compound	space group	case	functional	total energy minus that of the R-3 configuration in which 67% of pairs are unlike [meV atom⁻¹]
BaGa2GeO6	R-3, #148	ordered R-3 structure with 33% unlike-atom pairs	GGA-PBEsol	76.51
scandium indium gallium oxide (Sc2InGaO6)	R-3, #148	ordered R-3 structure with 33% unlike-atom pairs	r2SCAN meta-GGA	-14.17